Relaxed structures from a DFT study of interstitial Li at the As core of the 90° Shockley partial in BAs (F-43m)

They can include metastable forms and reference structures, such as a clean host or a free molecule. Learned potentials proposed many of the starting structures, and made any amorphous part.

The defect in the dipole's cell (As288B288Li, charge -3), relaxed in r2SCAN:
577
Lattice="16.5858 -16.6472 0.0114 18.557 16.6472 -0.0169 0 0 13.5337" pbc="T T T"
As 17.342 -14.21 0.03
B 19.248 -13.494 0.027
As 13.283 -11.459 0.016
As 19.157 -11.422 0.018
B 15.237 -10.746 0.018
B 21.07 -10.698 0.011
As 9.271 -8.704 0.011
As 15.202 -8.664 0.014
As 21.042 -8.644 0.008
B 17.161 -7.967 0.014
As 17.182 -5.891 0.014
B 24.923 -5.263 0.004
B 7.258 -5.176 0.009
B 13.259 -5.186 0.009
B 19.145 -5.196 0.011
As 24.965 -3.222 0.007
As 30.668 -3.242 0.021
As 7.195 -3.082 0.004
As 13.34 -3.096 0.011
As 19.229 -3.123 0.014
B 26.892 -2.628 0.016
B 3.227 -2.43 0.028
B 15.353 -2.421 0.013
B 21.196 -2.43 0.009
As 21.36 -0.355 0.015
As 32.352 -0.392 0.028
As 15.565 -0.345 0.027
B 30.392 0.238 0.029
B 17.548 0.346 0.016
B 23.332 0.32 0.01
As 17.777 2.42 0.014
As 23.646 2.388 0.013
As 30.043 2.367 0.037
As 6.494 2.492 0.007
As 12.057 2.554 0.024
B 19.761 3.117 0.015
B 25.696 3.054 0.013
B 31.975 3.115 0.005
B 13.992 3.176 0.009
As 25.798 5.145 0.007
As 14.071 5.226 0.004
As 19.875 5.193 0.009
B 27.81 5.809 0.003
B 16.015 5.901 0.005
B 21.856 5.88 0.01
As 16.053 7.96 0.004
As 21.897 7.963 0.005
B 12.197 8.633 -0.005
B 17.994 8.659 0.003
B 23.868 8.655 0.004
As 12.195 10.665 -0.005
As 17.982 10.729 0.003
As 23.858 10.75 0.001
B 14.12 11.362 0.006
B 19.92 11.431 0.004
As 19.851 13.506 0.007
B 15.962 14.168 0.007
As 26.981 -0.624 0.057
As 3.014 -0.337 0.075
B 1.026 0.351 0.05
B 6.75 0.395 0.079
B 11.599 0.57 0.3
B 9.949 0.566 0.995
As 9.324 2.544 1.526
B 10.279 -5.134 1.649
As 10.305 -3.013 1.591
B 7.363 5.979 1.642
As 14.425 -14.232 1.722
B 16.345 -13.506 1.719
As 16.239 -11.434 1.711
As 22.043 -11.39 1.694
B 12.249 -10.802 1.707
B 18.174 -10.729 1.708
As 12.232 -8.688 1.698
As 18.14 -8.658 1.705
As 23.933 -8.636 1.675
B 8.284 -7.977 1.705
B 14.208 -7.978 1.707
B 20.08 -7.955 1.701
B 25.874 -7.987 1.69
As 25.876 -5.955 1.694
As 14.228 -5.883 1.707
As 20.101 -5.89 1.702
As 8.29 -5.849 1.695
B 27.819 -5.33 1.7
B 16.212 -5.198 1.708
B 22.049 -5.205 1.694
As 27.824 -3.313 1.702
As 4.253 -3.103 1.721
As 16.294 -3.117 1.713
As 22.122 -3.138 1.7
B 29.714 -2.562 1.707
B 24.075 -2.477 1.699
B 6.207 -2.366 1.731
B 12.385 -2.359 1.684
B 18.283 -2.427 1.709
As 18.458 -0.351 1.719
As 24.205 -0.398 1.716
B 26.16 0.237 1.711
B 20.442 0.341 1.715
B 33.273 0.331 1.71
B 14.686 0.36 1.729
As 26.692 2.281 1.685
As 14.889 2.437 1.703
As 20.705 2.413 1.712
As 3.648 2.456 1.712
B 28.871 2.95 1.701
B 16.849 3.123 1.706
B 22.726 3.092 1.722
B 5.522 3.2 1.691
B 11.173 3.31 1.684
As 28.818 5.09 1.694
As 16.956 5.195 1.699
As 22.831 5.176 1.707
As 11.2 5.314 1.689
B 24.834 5.845 1.71
B 13.139 5.936 1.692
B 18.917 5.892 1.699
As 13.16 7.971 1.692
As 18.961 7.967 1.696
As 24.865 7.956 1.7
B 15.094 8.65 1.697
B 20.92 8.665 1.697
As 15.083 10.7 1.7
As 20.912 10.747 1.697
B 17.003 11.416 1.695
B 22.867 11.457 1.695
As 16.937 13.484 1.698
B 18.847 14.197 1.698
As 18.648 16.289 1.707
As 29.457 -0.525 1.75
As 12.723 -0.286 1.769
B 3.984 0.377 1.777
As 6.046 -0.265 1.872
As 9.845 -0.239 3.029
B 8.349 3.285 3.249
B 9.406 -2.303 3.291
As 27.005 -0.591 3.328
As 8.33 5.308 3.312
As 17.342 -14.207 3.413
B 19.249 -13.489 3.412
As 13.285 -11.462 3.399
As 19.156 -11.421 3.401
B 15.237 -10.748 3.4
B 21.075 -10.71 3.392
As 9.275 -8.7 3.394
As 15.204 -8.666 3.397
As 21.044 -8.651 3.39
B 11.246 -7.967 3.385
B 17.161 -7.969 3.396
B 22.976 -7.959 3.375
As 17.184 -5.892 3.396
As 22.987 -5.912 3.385
As 11.256 -5.846 3.369
B 24.928 -5.263 3.383
B 13.25 -5.168 3.4
B 19.145 -5.197 3.394
B 7.311 -5.117 3.397
As 24.959 -3.222 3.392
As 30.654 -3.209 3.406
As 13.308 -3.07 3.41
As 19.232 -3.125 3.396
As 7.303 -2.978 3.393
B 26.894 -2.605 3.388
B 3.209 -2.432 3.405
B 15.336 -2.413 3.409
B 21.196 -2.436 3.396
As 21.372 -0.362 3.405
As 32.369 -0.377 3.401
As 2.988 -0.339 3.423
As 15.537 -0.338 3.448
B 17.535 0.348 3.424
B 23.343 0.283 3.434
B 30.41 0.279 3.384
B 1.016 0.353 3.407
B 11.785 0.394 3.444
As 23.698 2.35 3.415
As 29.991 2.346 3.386
As 17.776 2.422 3.401
As 12.019 2.482 3.372
As 6.472 2.561 3.397
B 25.799 2.984 3.42
B 13.967 3.14 3.391
B 19.761 3.119 3.399
B 31.935 3.109 3.383
As 25.831 5.109 3.405
As 14.058 5.206 3.384
As 19.878 5.196 3.391
B 27.83 5.819 3.39
B 16.007 5.888 3.389
B 21.862 5.888 3.392
B 10.249 5.979 3.372
As 10.252 8.004 3.379
As 16.047 7.951 3.387
As 21.906 7.975 3.387
B 12.198 8.643 3.384
B 17.988 8.655 3.387
B 23.884 8.677 3.386
As 12.194 10.676 3.387
As 17.978 10.726 3.386
As 23.886 10.785 3.383
B 14.115 11.383 3.392
B 19.914 11.429 3.386
As 19.841 13.503 3.387
B 15.96 14.179 3.388
B 6.933 0.566 3.697
B 8.574 0.561 4.404
As 9.188 2.528 4.927
As 10.292 -3.013 5.042
B 7.371 5.967 5.029
As 14.404 -14.232 5.103
B 16.333 -13.511 5.104
As 16.235 -11.437 5.096
As 22.04 -11.381 5.092
B 12.275 -10.767 5.089
B 18.171 -10.733 5.093
As 12.248 -8.67 5.079
As 18.136 -8.662 5.089
As 23.939 -8.638 5.062
B 8.285 -7.98 5.087
B 14.217 -7.969 5.087
B 20.076 -7.962 5.084
B 25.875 -7.97 5.077
As 8.29 -5.856 5.084
As 14.237 -5.881 5.085
As 20.095 -5.899 5.085
As 25.877 -5.937 5.082
B 27.819 -5.297 5.086
B 16.218 -5.197 5.088
B 22.037 -5.216 5.078
B 10.274 -5.135 5.066
As 27.812 -3.265 5.089
As 22.114 -3.16 5.083
As 4.233 -3.12 5.087
As 16.305 -3.12 5.09
B 24.048 -2.499 5.083
B 29.685 -2.506 5.087
B 6.166 -2.37 5.084
B 12.335 -2.353 5.123
B 18.292 -2.426 5.089
As 24.338 -0.473 5.074
As 18.482 -0.352 5.098
As 29.548 -0.407 5.087
B 20.454 0.342 5.091
B 27.544 0.267 5.096
B 33.282 0.335 5.096
B 3.862 0.373 5.127
As 26.969 2.306 5.083
As 14.871 2.436 5.092
As 20.712 2.413 5.085
As 3.643 2.463 5.094
B 16.84 3.118 5.087
B 22.732 3.094 5.083
B 28.946 3.054 5.085
B 5.525 3.22 5.093
B 11.124 3.183 5.059
As 28.872 5.145 5.077
As 11.172 5.243 5.06
As 16.953 5.192 5.081
As 22.834 5.176 5.079
B 24.836 5.848 5.077
B 13.119 5.902 5.074
B 18.914 5.889 5.08
As 13.148 7.95 5.073
As 18.96 7.964 5.078
As 24.866 7.956 5.074
B 15.087 8.638 5.076
B 20.917 8.662 5.077
As 15.08 10.694 5.075
As 20.908 10.741 5.075
B 17.001 11.416 5.077
B 22.859 11.447 5.073
As 16.938 13.488 5.079
B 18.853 14.199 5.082
As 18.67 16.294 5.094
As 5.81 -0.285 5.174
As 12.489 -0.262 5.245
B 14.564 0.367 5.151
As 8.68 -0.266 6.407
B 9.139 -2.332 6.666
B 23.368 0.285 6.74
As 23.704 2.353 6.749
B 25.799 2.989 6.742
B 8.346 3.265 6.661
As 25.831 5.112 6.749
As 8.322 5.294 6.716
B 10.247 5.96 6.749
As 17.339 -14.209 6.799
B 19.246 -13.493 6.796
As 13.281 -11.461 6.786
As 19.156 -11.422 6.786
B 15.234 -10.747 6.788
B 21.07 -10.697 6.779
As 9.277 -8.7 6.78
As 15.202 -8.664 6.783
As 21.042 -8.644 6.776
B 11.25 -7.979 6.768
B 17.16 -7.967 6.782
B 22.976 -7.954 6.758
As 11.269 -5.868 6.751
As 17.182 -5.89 6.782
As 22.989 -5.909 6.767
B 24.929 -5.256 6.778
B 7.259 -5.175 6.775
B 13.261 -5.183 6.777
B 19.145 -5.197 6.779
As 24.963 -3.215 6.775
As 30.655 -3.213 6.768
As 7.196 -3.081 6.771
As 13.34 -3.095 6.779
As 19.232 -3.123 6.782
B 26.897 -2.6 6.789
B 3.228 -2.428 6.794
B 15.353 -2.42 6.78
B 21.199 -2.434 6.775
As 21.384 -0.36 6.773
As 32.363 -0.38 6.784
As 3.017 -0.336 6.842
As 15.565 -0.345 6.794
B 17.548 0.346 6.781
B 30.403 0.276 6.793
B 1.032 0.353 6.817
B 6.75 0.396 6.847
As 29.986 2.344 6.789
As 17.776 2.42 6.777
As 6.495 2.493 6.775
As 12.056 2.555 6.791
B 19.759 3.117 6.772
B 31.93 3.107 6.784
B 13.991 3.177 6.775
As 14.071 5.226 6.77
As 19.875 5.193 6.771
B 27.83 5.818 6.764
B 16.014 5.9 6.77
B 21.857 5.882 6.767
As 10.251 7.994 6.753
As 16.053 7.958 6.767
As 21.898 7.964 6.767
B 12.196 8.64 6.761
B 17.993 8.66 6.768
B 23.868 8.658 6.764
As 12.192 10.676 6.764
As 17.982 10.729 6.768
As 23.859 10.752 6.764
B 14.114 11.38 6.758
B 19.92 11.433 6.769
As 19.852 13.508 6.773
B 15.958 14.177 6.766
As 27.04 -0.589 6.877
B 11.598 0.57 7.067
B 9.949 0.566 7.762
As 9.324 2.544 8.293
As 23.935 -8.634 8.444
B 10.279 -5.134 8.416
As 10.305 -3.013 8.358
As 29.464 -0.533 8.436
B 22.729 3.092 8.441
B 24.835 5.845 8.445
B 7.364 5.98 8.41
As 24.865 7.956 8.449
As 14.409 -14.235 8.487
B 16.334 -13.508 8.489
As 16.236 -11.436 8.479
As 22.043 -11.389 8.461
B 12.245 -10.806 8.476
B 18.172 -10.73 8.477
As 12.231 -8.691 8.467
As 18.139 -8.658 8.473
B 8.285 -7.977 8.469
B 14.206 -7.98 8.475
B 20.081 -7.954 8.469
B 25.875 -7.982 8.46
As 14.228 -5.884 8.475
As 20.103 -5.888 8.47
As 25.879 -5.949 8.466
As 8.29 -5.849 8.462
B 27.819 -5.321 8.474
B 16.211 -5.198 8.475
B 22.053 -5.201 8.463
As 27.825 -3.302 8.478
As 4.252 -3.103 8.487
As 16.295 -3.117 8.48
As 22.13 -3.134 8.467
B 29.719 -2.567 8.464
B 24.085 -2.468 8.47
B 6.207 -2.366 8.498
B 12.384 -2.359 8.451
B 18.283 -2.426 8.475
As 18.46 -0.351 8.482
As 24.24 -0.393 8.462
As 12.723 -0.286 8.536
B 20.445 0.341 8.465
B 26.199 0.252 8.486
B 33.277 0.331 8.469
B 3.983 0.377 8.545
B 14.685 0.36 8.496
As 26.704 2.288 8.466
As 14.889 2.437 8.469
As 20.707 2.413 8.458
As 3.649 2.457 8.479
B 28.853 2.934 8.473
B 16.848 3.123 8.469
B 5.522 3.201 8.458
B 11.173 3.31 8.451
As 28.817 5.081 8.462
As 16.956 5.195 8.463
As 22.831 5.176 8.452
As 11.201 5.314 8.455
B 13.139 5.936 8.458
B 18.917 5.892 8.462
As 13.161 7.971 8.456
As 18.961 7.967 8.461
B 15.095 8.65 8.455
B 20.92 8.665 8.459
As 15.083 10.7 8.452
As 20.912 10.747 8.462
B 17.003 11.415 8.458
B 22.867 11.457 8.46
As 16.937 13.483 8.457
B 18.847 14.197 8.461
As 18.649 16.29 8.47
As 6.046 -0.265 8.64
As 9.844 -0.239 9.796
B 8.349 3.284 10.016
B 22.979 -7.952 10.143
As 11.254 -5.849 10.137
B 9.405 -2.303 10.058
As 32.362 -0.391 10.149
B 30.399 0.233 10.131
As 23.65 2.387 10.149
As 12.02 2.482 10.138
B 25.703 3.053 10.126
As 25.801 5.144 10.148
As 14.059 5.206 10.15
As 8.33 5.307 10.078
B 27.812 5.81 10.147
B 21.861 5.886 10.148
B 10.249 5.976 10.139
As 10.253 8.001 10.146
As 21.905 7.974 10.149
B 12.199 8.638 10.149
B 23.883 8.674 10.145
As 23.886 10.783 10.147
B 14.122 11.362 10.146
B 15.966 14.169 10.149
As 17.342 -14.208 10.177
B 19.249 -13.489 10.177
As 13.271 -11.48 10.166
As 19.157 -11.421 10.167
B 15.228 -10.756 10.169
B 21.076 -10.708 10.16
As 9.27 -8.704 10.161
As 15.199 -8.673 10.165
As 21.047 -8.647 10.157
B 11.24 -7.973 10.152
B 17.159 -7.971 10.164
As 17.183 -5.894 10.163
As 22.996 -5.902 10.152
B 13.248 -5.17 10.167
B 19.145 -5.196 10.161
B 24.935 -5.245 10.157
B 7.31 -5.117 10.163
As 24.989 -3.193 10.16
As 30.671 -3.243 10.154
As 13.306 -3.072 10.177
As 19.233 -3.123 10.162
As 7.302 -2.978 10.16
B 26.916 -2.559 10.161
B 3.207 -2.434 10.171
B 15.335 -2.413 10.175
B 21.198 -2.43 10.158
As 27.12 -0.518 10.157
As 21.365 -0.355 10.157
As 2.985 -0.34 10.191
As 15.537 -0.338 10.214
B 17.535 0.349 10.187
B 23.335 0.319 10.154
B 1.01 0.351 10.174
B 11.785 0.394 10.211
As 29.963 2.295 10.155
As 17.777 2.422 10.163
As 6.472 2.561 10.164
B 13.968 3.14 10.157
B 19.763 3.119 10.154
B 31.914 3.088 10.157
As 19.878 5.196 10.153
B 16.007 5.889 10.154
As 16.047 7.953 10.15
B 17.989 8.654 10.153
As 12.197 10.668 10.151
As 17.977 10.725 10.151
B 19.913 11.428 10.152
As 19.839 13.502 10.153
B 6.933 0.565 10.464
B 8.574 0.561 11.171
As 9.188 2.527 11.694
As 12.231 -8.691 11.845
As 23.939 -8.641 11.828
B 20.08 -7.956 11.85
B 25.874 -7.974 11.843
As 25.878 -5.942 11.847
B 22.05 -5.2 11.845
B 10.272 -5.136 11.833
As 27.829 -3.284 11.85
As 22.126 -3.133 11.849
As 10.291 -3.014 11.808
B 24.079 -2.47 11.85
As 29.589 -0.575 11.812
As 24.234 -0.393 11.847
As 26.606 2.318 11.832
B 28.881 2.972 11.84
B 22.706 3.107 11.848
B 11.125 3.181 11.826
As 28.815 5.093 11.842
As 11.173 5.241 11.826
As 16.954 5.194 11.848
As 22.822 5.186 11.846
B 13.12 5.899 11.84
B 18.917 5.888 11.847
B 24.821 5.862 11.843
B 7.371 5.965 11.795
As 13.15 7.947 11.839
As 18.96 7.963 11.845
As 24.859 7.964 11.841
B 15.089 8.636 11.843
B 20.919 8.659 11.844
As 15.081 10.689 11.843
As 20.907 10.739 11.842
B 17.002 11.412 11.845
B 22.859 11.443 11.84
As 16.938 13.483 11.846
B 18.852 14.196 11.849
As 14.412 -14.241 11.86
B 16.337 -13.514 11.867
As 16.235 -11.439 11.861
As 22.04 -11.382 11.858
B 12.247 -10.804 11.854
B 18.172 -10.732 11.859
As 18.138 -8.659 11.855
B 8.281 -7.981 11.853
B 14.208 -7.982 11.853
As 8.289 -5.856 11.851
As 14.231 -5.889 11.852
As 20.101 -5.889 11.851
B 27.82 -5.31 11.851
B 16.214 -5.202 11.854
As 4.232 -3.123 11.854
As 16.302 -3.123 11.856
B 29.742 -2.596 11.856
B 6.165 -2.371 11.851
B 12.335 -2.354 11.89
B 18.29 -2.427 11.854
As 18.478 -0.351 11.862
As 5.808 -0.286 11.941
B 26.197 0.198 11.853
B 20.451 0.345 11.853
B 33.263 0.323 11.86
B 3.86 0.372 11.894
B 14.565 0.367 11.918
As 14.873 2.437 11.859
As 20.699 2.419 11.851
As 3.644 2.462 11.859
B 16.844 3.119 11.853
B 5.525 3.219 11.86
As 18.66 16.289 11.861
As 12.489 -0.262 12.012
Li 28.31 1.011 12.875
As 8.68 -0.267 13.173
B 9.138 -2.332 13.432
B 8.346 3.263 13.427
B 11.245 -7.984 13.534
B 22.974 -7.957 13.523
As 11.267 -5.871 13.517
As 22.987 -5.911 13.533
As 8.321 5.292 13.482
B 10.247 5.957 13.515
As 10.251 7.989 13.519
